Computed values

When P63/mmc Ta2GaC(0001) on R32 Ni3S2(10-11) is calculated with r2SCAN+rVV10, the work per unit area to separate the interface into two free surfaces is 3.53 J/m², the closest atomic contact across the interface is 2.39 angstrom and the Φ(Ta2GaC) − Φ(Ni3S2) is 0.41 eV.
We ran r2SCAN+rVV10 on tetragonal TiGa3(112)/tetragonal NiSi3P4(100) (remark: this method failed a lab check: work of separation) and found that its work per unit area to separate the interface into two free surfaces is 1.80 J/m².
When Pmc21 ScAlN2(100) [wurtzite (11-20)] on P-3m1 Ba5Ta4O15(0001) is calculated with r2SCAN+rVV10, the work per unit area to separate the interface into two free surfaces is 0.83 J/m², the closest atomic contact across the interface is 2.27 angstrom and the interface dipole is 1.24 eV.
We ran r2SCAN+rVV10 on cubic CsAu(110)/body-centered cubic Ag3PO4(110) and found that its work per unit area to separate the interface into two free surfaces is 1.20 J/m², its closest atomic contact across the interface is 2.65 angstrom and its interface dipole is -1.54 eV.
We ran r2SCAN+rVV10 on Pd(111) in contact with YTaO4(010) (remark: this method failed a lab check: a work of adhesion's change between two substrates) and found that its reversible work per unit area to separate the interface into two free surfaces is 0.80 J/m², its adhesion work (no more than twice the surface energy of the metal) is 0.80 J/m² and its Young's contact angle is 125 deg.
We ran r2SCAN+rVV10 on cubic CdSe(100)/tetragonal BaTiO3(100) and found that its work per unit area to separate the interface into two free surfaces is 0.64 J/m², its closest atomic contact across the interface is 2.30 angstrom and its interface dipole is 0.74 eV.
We ran r2SCAN+rVV10 on R-3c Al2O3(0001) on F-43m CuBr(111)A and found that its work per unit area to separate the interface into two free surfaces is 0.76 J/m², its closest atomic contact across the interface is 2.07 angstrom and its interface dipole is 0.29 eV.
We ran r2SCAN+rVV10 on face-centered cubic Pd(110)/cubic BAs(110) (remark: this method failed a lab check: work of separation) and found that its work per unit area to separate the interface into two free surfaces is 2.75 J/m².
We ran r2SCAN+rVV10 on orthorhombic CaAg(010)/orthorhombic CuTe(001) and found that its work per unit area to separate the interface into two free surfaces is 1.38 J/m², its closest atomic contact across the interface is 2.97 angstrom and its Φ(CaAg) − Φ(CuTe) is -2.04 eV.
When orthorhombic SrCO3(100)/orthorhombic CdP2(100) is calculated with r2SCAN+rVV10, the work per unit area to separate the interface into two free surfaces is 0.45 J/m², the closest atomic contact across the interface is 2.30 angstrom and the interface dipole is -0.54 eV.
When CuAu-type NbIr(100)/tetragonal Ga2AsP(100) [zincblende (110)] is calculated with r2SCAN+rVV10 (remark: this method failed a lab check: work of separation), the work per unit area to separate the interface into two free surfaces is 3.11 J/m².
When Ir(111) in contact with Ta2C(01−12) is calculated with r2SCAN+rVV10 (remark: this method failed its lab check), the reversible work per unit area to separate the interface into two free surfaces is 4.74 J/m², the adhesion work (no more than twice the surface energy of the metal) is 4.74 J/m² and the Young's contact angle is 51 deg.
We ran r2SCAN+rVV10 on hexagonal Sc2O2S(0001)/antifluorite K2S(111) and found that its work per unit area to separate the interface into two free surfaces is 0.32 J/m², its closest atomic contact across the interface is 2.47 angstrom and its interface dipole is 1.77 eV.
We ran r2SCAN+rVV10 on Pd(111) in contact with quartz-type SiO2(0001) (remark: this method failed a lab check: a work of adhesion's change between two substrates) and found that its reversible work per unit area to separate the interface into two free surfaces is 0.41 J/m², its adhesion work (no more than twice the surface energy of the metal) is 0.41 J/m² and its Young's contact angle is 141 deg.
We ran r2SCAN+rVV10 on B2 TbZn(100)/cubic Nb3Sn(100) and found that its work per unit area to separate the interface into two free surfaces is 3.10 J/m², its closest atomic contact across the interface is 2.57 angstrom and its Φ(TbZn) − Φ(Nb3Sn) is 0.64 eV.
When trigonal CaZn2As2(0001)/monoclinic HfZrO4(001) [ferroelectric hafnia (100)] is calculated with r2SCAN+rVV10, the work per unit area to separate the interface into two free surfaces is 0.82 J/m², the closest atomic contact across the interface is 2.01 angstrom and the interface dipole is 0.48 eV.